crystal	space group	functional	volume [Å³ per atom]
Ti₃MoAl₂	P-3m1	PET-OMAD-S (machine-learned potential)	15.6
KBaAgHfS₄	P-42c	HSE06	28.0